DFT results

We ran r2SCAN + T-matrix and Boltzmann transport on Se_C in 4H-SiC (4H polytype, hexagonal (h) C site, charge +2, no free-carrier scattering, 1e20 defects/cm³, averaged over directions) (remark: this method missed its lab check on dopants that give free carriers) and found that its lattice thermal conductivity at 300 K (with only the defect's mass change) is 192 W/(m K).

When Ge_Zr in baddeleyite (ZrO2) (in its lowest form at each charge) is calculated with r2SCAN (remark: the supercell may bias an open shell's anisotropy; not checked against measurements), the slope of the formation energy with tensile biaxial strain in the (001) plane (charge +1, Fermi level at the valence band top) is 186 meV/% and the slope of the formation energy with tensile strain under uniaxial stress along [100] (charge +1, Fermi level at the valence band top) is 74 meV/%.

We ran HSE06-D3(BJ)//r2SCAN+rVV10 on the reaction [C7H17NO2Si]H* + Ru(EtCp)2 → [C7H17NO2Si]Ru(EtCp)* + EtCpH (Ru(EtCp)2 = bis(ethylcyclopentadienyl)ruthenium) at a full inhibitor layer of (3-aminopropyl)triethoxysilane (bound by APTES + H* → SiC7H18NO2* + C2H6O; 1.4 per nm²) on a-SiO2 slab with 4.1 surface OH per nm² (1.45 nm² cell) (remark: not checked against measurements; an unconfirmed saddle; one patch of a glass that a learned potential made; the slab has a lower form) and found that its transition-state energy (relative to the separated reactants) is 1.91 eV and its activation barrier (from the adsorbed state) is 2.80 eV.

We ran r2SCAN+rVV10//rev-vdW-DF2 on the reaction CCHCHC* → CHCHC* + C* on Si/Ti-terminated C54-TiSi2(131) (axes a < b < c) (remark: the same calculation in rev-vdW-DF2 missed its lab check; the saddle has no imaginary mode on a rigid slab; the barrier may be too low, as DFT didn't follow the whole path) and found that its activation barrier from the adsorbed reactant is 1.67 eV.

When the second transition state (TS2) in the mechanism by which H3PO4 cleaves the Hf–O bond of Hf(OH)3-OHf(OH)3 (a cluster representing HfO2) in water (3 further explicit waters, etchant at 1 mol/L, a path on which the metal first binds the new group; at this point: Hf-O breaks) is calculated with B3LYP-D4/C-PCM, the Hf-O distance (bond to the leaving group) is 3.461 Å and the magnitude of the imaginary frequency is 86 cm-1.

When w-AlN:Sc with Sc at 33.3% of cation sites ((0001) film at +2% biaxial strain, one quasi-random Al32Sc16N48 cell, single domain) is calculated with r2SCAN+rVV10, the clamped-ion piezoelectric constant e33 is -0.35 C/m², the internal-strain part of the piezoelectric constant e33 is 3.64 C/m² and the clamped-ion elastic constant C33 is 338 GPa.

We ran ωB97M-V//ωB97X-D3(BJ) on the gas-phase dissociation AlMe2(GeH3)⁻ → AlMe(GeH3)⁻ + CH3 (remark: not checked against measurements) and found that its dissociation energy at 0 K is 2.40 eV.

When a C atom (in C3CoNO4; bonded to O and Co; one of 3 alike) of reacted Co(CO)3(NO) (inserted into a surface Si-Si bond) on 2×1-reconstructed Si(100) slab with both atoms of every dimer singly H-terminated (coverage 0.85 per nm²) is calculated with r2SCAN ΔSCF on r2SCAN+rVV10 geometries (remark: its lab check passed, but had no case like this; other products may be lower; less sure, as electrons probably drifted into a level that the hole pulls down), the core-level C 1s binding energy (from the vacuum level of the adsorbate-free surface, calibrated to one measured line) is 291.53 eV.

When a single Ta adatom on bare MgO(100) (unreacted with the surface) is calculated with PBEsol (remark: the same calculation in r2SCAN+rVV10 missed its lab check), the binding energy against the free atom (positive if bound) is 2.21 eV.

We ran LAK on r2SCAN geometries on an O atom (bonded to 2 In and 1 Ga at 1.78 to 2.09 Å) in amorphous InGaZnO4 (cooled at 270 K/ps) (defect-free, quenched sample 7) (remark: such values missed their lab check; a learned potential made the glass) and found that its quadrupole coupling C_Q of ¹⁷O is 5.24 MHz.

When Ge_Sc in Al-Sc compound Al3Sc (Pm-3m, no. 221) is calculated with r2SCAN, the relaxation volume (216-site supercell) is 1.5 Å³, the distance from the defect atom to the nearest Al atom is 2.85 Å and the Bader charge of the Ge defect atom is -0.80 e.

We ran r2SCAN+rVV10 on the reaction ZnEt* → Zn* + Et* (further dissociation; following ZnEt2 → ZnEt* + Et*; the grafted Zn is bonded to three Mo of the surface) on clean Mo(110) (1.12 nm² cell) and found that its Bader charge of the reacting Mo atom at the transition state is 0.20 e, its Bader charge of the reacting Zn atom at the transition state is 0.03 e and its Bader charge of the reacting C atom at the transition state is -0.38 e.

When Al_i in w-InN is calculated with r2SCAN, the Bader charge of the Al atom (defect charge +3) is 2.39 e.

We ran HSE06 on r2SCAN geometries on an O atom (bonded to 2 In and 2 Zn; to 3 In and 1 Zn without the defect; 2.50 Å from the defect) at an O vacancy (charge 0; the missing O was bonded to 2 In and 1 Zn; nearest metals Zn at 1.7 Å, In at 1.7 Å, In at 2.1 Å, In at 3.2 Å and In at 3.4 Å) in amorphous indium-zinc oxide (1:1 In:Zn) (remark: such values missed their lab check; a learned potential made the glass) and found that its quadrupole coupling C_Q of ¹⁷O is 2.91 MHz.

When aq. H2O2 oxidation of SiH(GeH3)(SiH3)-GeH3 (Si-Ge bond, SiGe cluster model) (3 further explicit waters, etchant at 1 mol/L, multistep oxidation) is calculated with PBE0-D3(BJ)/SMD//B3LYP-D4 (remark: this method missed its lab check; the change with temperature is unreliable; ωB97M-V's barriers for Ge and SiGe are far above those from measured etch rates), the log10 of the Eyring rate per bond in s⁻¹ (80 °C, 1 mol/L of etchant) is -7.1.

We ran r2SCAN + SOC + Boltzmann transport with a constant mean free path on the Li-Pt-Ga compound Li2PtGa (F-43m, no. 216) (r2SCAN structure) (remark: not checked against measurements) and found that its transverse orbital magnetoresistance Δρ/ρ (averaged over three axes, with field times mean free path at 100 T nm) is 0.29 %, its transverse orbital magnetoresistance Δρ/ρ (averaged over three axes, with field times mean free path at 1000 T nm) is 15 %, its longitudinal orbital magnetoresistance Δρ/ρ (averaged over three axes, with field times mean free path at 100 T nm) is 0.15 % and its longitudinal orbital magnetoresistance Δρ/ρ (averaged over three axes, with field times mean free path at 1000 T nm) is 6.4 %.

When the reaction of OH⁻(aq) with the low-k SiOCH model cluster Si(CH3)2F-OSiH3 that cleaves the Si–O bond (3 further explicit waters, etchant at 1 mol/L, associative path) is calculated with DLPNO-CCSD(T)/CBS//B3LYP-D4 plus ωB97M-V/SMD solvation (remark: this method missed its lab check), the Gibbs energy barrier at 25 °C (largest rise from the reactants or any minimum reached first) is 54.9 kJ/mol and the log10 of the Eyring rate per bond in s⁻¹ (25 °C, 1 mol/L of etchant) is 3.2.

We ran r2SCAN on the Σ5 (670)/(9-20)[001] asymmetric tilt grain boundary in fcc Ir (remark: this method missed its lab check) and found that its grain boundary energy is 1.824 J/m² and its excess volume per area is 0.43 Å.

We ran PBEsol on a 5-atom Pd nanocluster on Ru(0001) with O occupying 25% of the hcp hollows in a (2×2) superstructure (unreacted with the surface) (remark: the same calculation in r2SCAN+rVV10 missed its lab check; a larger cell may hold a lower, longer shape; rests on an intact structure that is metastable against reacting with the surface) and found that its energy of the heaped or upright form less the flat-lying form is 1.04 eV.

We ran r2SCAN on Pd_Si-V_Si pair in palladium silicide (Pd2Si) (P-62m, no. 189) (remark: not checked against measurements; the crystal distorts easily, so it may depend on the cell) and found that its binding energy (positive if they attract) (Si vacancy and Pd on Si's site) is 0.02 eV.

When oxygen vacancy in amorphous In–Ga–Zn–O (In:Ga:Zn = 1:1:4) (Fermi level at the conduction band minimum, against ½O2) is calculated with DD-PBE0 (remark: a learned potential made the glass; not checked against measurements), the standard deviation over samples of the formation energy at the most stable site (charge +2) is 0.17 eV and the standard deviation over samples of the formation energy at the most stable site (charge 0) is 0.20 eV.

We ran r2SCAN on r2SCAN+rVV10 geometries on an In atom (in C2H6In; bonded to 2 C, and to 2 Ni and 2 Al of the surface) of reacted InMe3 (split into C2H6In (on Al and Ni) and CH3 (on Al and Ni)) on bare NiAl(110) (coverage 1.08 per nm²) (remark: other products may be lower) and found that its Bader charge of In (ground state) is 0.82 e, its Bader charge of In (with the core hole, counting its charge) is 0.84 e and its adsorbate's gain of Bader electrons with the core hole (which overstates the charge transfer) is 0.93.

We ran transition-state theory with Eckart tunneling on ωB97M-V//ωB97X-D3(BJ) on the gas-phase protolysis Rh(CH2CHCH2)(CO)2 + HI → RhI(CO)2 + CH3CHCH2 (remark: this method missed its lab check on rates) and found that its log10 of the rate constant in cm³ molecule⁻¹ s⁻¹ (100 °C, high-pressure limit) is -16.9, its log10 of the rate constant in cm³ molecule⁻¹ s⁻¹ (200 °C, high-pressure limit) is -16.3, its log10 of the rate constant in cm³ molecule⁻¹ s⁻¹ (300 °C, high-pressure limit) is -15.9 and its log10 of the rate constant in cm³ molecule⁻¹ s⁻¹ (400 °C, high-pressure limit) is -15.6.

We ran harmonic transition-state theory on optB88-vdW//rev-vdW-DF2 on CH2NC(ads) → CH2(ads) + CN(ads) on Cu(111) (remark: the same calculation in rev-vdW-DF2 missed its lab check on barriers) and found that its log10 of the forward rate constant in s⁻¹ (200 °C) is 0.8, its log10 of the forward rate constant in s⁻¹ (300 °C) is 2.9, its log10 of the forward rate constant in s⁻¹ (400 °C) is 4.4 and its log10 of the backward rate constant in s⁻¹ (300 °C, per site at unit coverages) is 4.1.